formula; case; functional; remark; result
Ga₂O₃ with an amorphous structure; "O atom (neighbours Ga at 1.82 Å (which has 4 O), Ga at 1.94 Å (5 O), Ga at 1.98 Å (6 O); 2.28 Å from the defect) at an O vacancy (charge +2; the missing O was bonded to 3 Ga; nearest metals Ga at 2.1 Å, Ga at 2.1 Å, Ga at 2.2 Å, Ga at 3.1 Å and Ga at 3.1 Å)"; LAK on r2SCAN geometries; "such values missed their lab check; a learned potential made the glass"; "NQCC C_Q for ¹⁷O 3.57 MHz; electric field gradient asymmetry parameter 0.59"
amorphous oxide with a metal composition of In:Ga:Zn = 3:2:1; "O atom (bonded to 1 In, 1 Ga and 1 Zn; 3.19 Å from the defect) at an O vacancy holding one H (charge -1; as H on metal; the missing O was bonded to 2 In and 2 Ga; nearest metals Ga at 1.6 Å, Ga at 1.7 Å, In at 2.5 Å, In at 2.9 Å and In at 3.5 Å)"; LAK on r2SCAN geometries; "such values missed their lab check; a learned potential made the glass; metals trap two of the electrons, and in HSE06 such forms are almost never as stable as charge +1; includes a lasting rearrangement of the glass"; NQCC C_Q for ¹⁷O 4.47 MHz
amorphous gallium-zinc oxide (5:1 Ga:Zn); "O atom (bonded to 3 Ga and 1 Zn; 3.34 Å from the defect) at an O vacancy holding one H (charge +1; as H on metal; the missing O was bonded to 3 Ga; nearest metals Ga at 1.8 Å, Ga at 1.8 Å, Ga at 2.0 Å, Zn at 2.9 Å and Ga at 3.0 Å)"; LAK on r2SCAN geometries; "such values missed their lab check; a learned potential made the glass"; NQCC C_Q for ¹⁷O 2.45 MHz
amorphous In-Zn oxide (In:Zn = 1:3); "O atom (bonded to 1 In and 3 Zn; 3.62 Å from the defect) at an O vacancy (charge +2; the missing O was bonded to 3 In and 1 Zn; nearest metals In at 2.0 Å, Zn at 2.3 Å, In at 2.4 Å, In at 2.7 Å and In at 3.5 Å)"; HSE06 on r2SCAN geometries; "such values missed their lab check; a learned potential made the glass; includes a lasting rearrangement of the glass"; NQCC C_Q for ¹⁷O 4.45 MHz
amorphous indium-gallium oxide (1:2 In:Ga); "O atom (bonded to 3 Ga; to 1 In and 3 Ga without the defect; 2.57 Å from the defect) at interstitial H (charge -1; as H on metal; nearest metals In at 1.8 Å, In at 2.0 Å, Ga at 2.7 Å, Ga at 2.9 Å and Ga at 3.0 Å)"; r2SCAN; "such values missed their lab check; a learned potential made the glass; usually not the lowest form at this charge"; "NQCC C_Q for ¹⁷O 3.84 MHz; electric field gradient asymmetry parameter 0.36"
amorphous In-Ga-Zn oxide (In:Ga:Zn = 1:3:6); "O atom (bonded to 1 Ga and 2 Zn; 2.96 Å from the defect) at an O vacancy (charge +2; the missing O was bonded to 1 In, 1 Ga and 2 Zn; nearest metals Ga at 2.2 Å, Zn at 2.2 Å, Zn at 2.3 Å, In at 2.5 Å and Zn at 2.9 Å)"; LAK on r2SCAN geometries; "such values missed their lab check; a learned potential made the glass"; NQCC C_Q for ¹⁷O 4.93 MHz
amorphous indium-zinc oxide (1:1 In:Zn); "O atom (bonded to 3 In and 1 Zn; 2.62 Å from the defect) at interstitial H (charge -1; as H on metal; nearest metals Zn at 1.6 Å, In at 1.9 Å, Zn at 2.2 Å, In at 3.2 Å and In at 3.2 Å)"; r2SCAN; "such values missed their lab check; a learned potential made the glass; usually not the lowest form at this charge"; "NQCC C_Q for ¹⁷O 2.59 MHz; electric field gradient asymmetry parameter 0.35"
amorphous indium-gallium oxide (1:5 In:Ga); O atom (bonded to 3 Ga at 1.87 to 1.92 Å), quenched, defect-free, sample ID 3; LAK on r2SCAN geometries; "such values missed their lab check; a learned potential made the glass"; NQCC C_Q for ¹⁷O 5.07 MHz
amorphous oxide with a metal composition of In:Ga:Zn = 1:4:1; "O atom (bonded to 3 Ga; 3.02 Å from the defect) at an O vacancy holding two H (charge 0; as two H on metals; the missing O was bonded to 1 In, 1 Ga and 1 Zn; nearest metals Zn at 2.1 Å, Ga at 2.2 Å, In at 2.6 Å, Ga at 2.8 Å and Zn at 3.1 Å)"; r2SCAN; "such values missed their lab check; a learned potential made the glass"; "NQCC C_Q for ¹⁷O 3.91 MHz; electric field gradient asymmetry parameter 0.86"
amorphous gallium-zinc oxide (1:2 Ga:Zn); "O atom (bonded to 2 Ga and 1 Zn; to 3 Ga and 1 Zn without the defect; 3.45 Å from the defect) at an O vacancy (charge +2; the missing O was bonded to 1 Ga and 2 Zn; nearest metals Zn at 1.9 Å, Ga at 2.2 Å, Zn at 2.6 Å, Ga at 3.2 Å and Ga at 3.9 Å)"; HSE06 on r2SCAN geometries; "such values missed their lab check; a learned potential made the glass; includes a lasting rearrangement of the glass"; NQCC C_Q for ¹⁷O 5.36 MHz
amorphous In-Ga oxide (In:Ga = 1:1); "O atom (bonded to 3 In; 2.61 Å from the defect) at an O vacancy (charge +2; the missing O was bonded to 2 In and 1 Ga; nearest metals In at 2.3 Å, In at 2.4 Å, Ga at 3.3 Å, In at 3.4 Å and In at 3.6 Å)"; HSE06 on r2SCAN geometries; "such values missed their lab check; a learned potential made the glass"; NQCC C_Q for ¹⁷O 5.26 MHz
amorphous gallium-zinc oxide (1:1 Ga:Zn); O atom (bonded to 1 Ga and 2 Zn at 1.83 to 1.90 Å), quenched, defect-free, sample ID 3; r2SCAN with semicore states; "such values missed their lab check; a learned potential made the glass; the sign means little, as η is near 1"; NQCC C_Q for ¹⁷O -4.15 MHz
InGaZnO₄ with an amorphous structure; "O atom (bonded to 2 In and 2 Ga; to 2 In and 1 Ga without the defect; 2.93 Å from the defect) at an O vacancy with one H 2.6 Å away (charge -1; as H on metal; the missing O was bonded to 1 In, 1 Ga and 1 Zn; the metals nearest to the vacant site are In at 1.5 Å, Ga at 1.6 Å, Ga at 2.6 Å, Ga at 3.5 Å and Ga at 3.6 Å)"; LAK on r2SCAN geometries; "such values missed their lab check; a learned potential made the glass; the structure isn't a minimum in HSE06; metals trap two of the electrons, and in HSE06 such forms are almost never as stable as charge +1"; NQCC C_Q for ¹⁷O 3.00 MHz
amorphous indium-zinc oxide (1:2 In:Zn); "O atom (bonded to 3 In and 1 Zn; 3.71 Å from the defect) at interstitial H (charge +1; as a hydroxyl; nearest metals Zn at 2.4 Å, Zn at 2.4 Å, Zn at 2.5 Å, Zn at 2.6 Å and In at 2.8 Å)"; LAK on r2SCAN geometries; "such values missed their lab check; a learned potential made the glass"; NQCC C_Q for ¹⁷O -2.02 MHz
amorphous indium-gallium oxide (3:1 In:Ga); "O atom (bonded to 2 In and 1 Ga; 2.92 Å from the defect) at an O vacancy with one H 3.6 Å away (charge -1; as H on metal; the missing O was bonded to 3 In and 1 Ga; the metals nearest to the vacant site are Ga at 1.3 Å, In at 1.7 Å, In at 2.6 Å, In at 2.6 Å and In at 3.7 Å)"; HSE06 on r2SCAN geometries; "such values missed their lab check; a learned potential made the glass; metals trap two of the electrons, and in HSE06 such forms are almost never as stable as charge +1"; NQCC C_Q for ¹⁷O 4.48 MHz
amorphous gallium-zinc oxide (2:1 Ga:Zn); "O atom (bonded to 1 Ga and 2 Zn; 2.94 Å from the defect) at an O vacancy with one H 2.8 Å away (charge -1; as H on metal; the missing O was bonded to 2 Ga and 1 Zn; the metals nearest to the vacant site are Ga at 1.5 Å, Ga at 1.5 Å, Zn at 2.6 Å, Ga at 3.5 Å and Zn at 3.5 Å)"; r2SCAN; "such values missed their lab check; a learned potential made the glass; metals trap two of the electrons"; "NQCC C_Q for ¹⁷O 4.66 MHz; electric field gradient asymmetry parameter 0.76"
amorphous indium-zinc oxide (2:1 In:Zn); "O atom (bonded to 4 In; 2.78 Å from the defect) at an O vacancy (charge +2; the missing O was bonded to 2 In and 2 Zn; nearest metals Zn at 2.1 Å, In at 2.4 Å, Zn at 2.5 Å, In at 2.7 Å and In at 3.2 Å)"; LAK on r2SCAN geometries; "such values missed their lab check; a learned potential made the glass; the sign means little, as η is near 1"; NQCC C_Q for ¹⁷O 1.50 MHz
amorphous indium-gallium oxide (2:1 In:Ga); O atom (bonded to 3 In and 1 Ga at 1.96 to 2.32 Å), quenched, defect-free, sample ID 7; LAK on r2SCAN geometries; "such values missed their lab check; a learned potential made the glass"; NQCC C_Q for ¹⁷O -2.66 MHz
amorphous In-Zn oxide (In:Zn = 5:1); O atom (bonded to 4 In at 2.15 to 2.29 Å), defect-free, quenched sample 4; r2SCAN with semicore states; "such values missed their lab check; a learned potential made the glass"; NQCC C_Q for ¹⁷O 0.93 MHz
amorphous In-Ga-Zn oxide (In:Ga:Zn = 1:3:2); "O atom (bonded to 1 In, 1 Ga and 1 Zn; to 1 In, 2 Ga and 1 Zn without the defect; 1.59 Å from the defect) at an O vacancy (charge +2; the missing O was bonded to 1 In, 2 Ga and 1 Zn; nearest metals In at 2.1 Å, Zn at 2.3 Å, Ga at 2.4 Å, Ga at 2.4 Å and In at 2.8 Å)"; HSE06 on r2SCAN geometries; "such values missed their lab check; a learned potential made the glass"; NQCC C_Q for ¹⁷O 4.81 MHz
amorphous oxide with a metal composition of In:Ga:Zn = 4:1:1; "O atom (bonded to 2 In and 1 Ga; 3.13 Å from the defect) at interstitial H (charge -1; as a hydroxyl; nearest metals In at 2.5 Å, In at 2.7 Å, In at 2.8 Å, In at 3.2 Å and In at 3.3 Å)"; LAK on r2SCAN geometries; "such values missed their lab check; a learned potential made the glass; metals trap two of the electrons, and in HSE06 such forms are almost never as stable as charge +1; includes a lasting rearrangement of the glass"; NQCC C_Q for ¹⁷O 4.98 MHz
amorphous gallium-zinc oxide (1:5 Ga:Zn); "O atom (bonded to 2 Ga and 1 Zn; 3.05 Å from the defect) at interstitial H (charge +1; as a hydroxyl; nearest metals Zn at 2.4 Å, Ga at 2.5 Å, Zn at 2.6 Å, Ga at 2.6 Å and Zn at 2.8 Å)"; LAK on r2SCAN geometries; "such values missed their lab check; a learned potential made the glass"; NQCC C_Q for ¹⁷O 4.64 MHz
amorphous oxide with a metal composition of In:Ga:Zn = 1:2:1; "O atom (bonded to 1 In, 1 Ga and 2 Zn; 3.82 Å from the defect) at interstitial H (charge +1; as a hydroxyl; nearest metals Zn at 2.2 Å, Zn at 2.6 Å, Ga at 2.7 Å, Ga at 2.8 Å and In at 2.9 Å)"; r2SCAN; "such values missed their lab check; a learned potential made the glass"; "NQCC C_Q for ¹⁷O 1.24 MHz; electric field gradient asymmetry parameter 0.27"
amorphous indium-zinc oxide (1:5 In:Zn); "O atom (bonded to 4 Zn; 3.07 Å from the defect) at an O vacancy holding one H (charge +1; as H on metal; the missing O was bonded to 1 In and 3 Zn; nearest metals In at 2.0 Å, Zn at 2.1 Å, Zn at 2.3 Å, Zn at 3.1 Å and Zn at 3.2 Å)"; HSE06 on r2SCAN geometries; "such values missed their lab check; a learned potential made the glass"; NQCC C_Q for ¹⁷O 1.89 MHz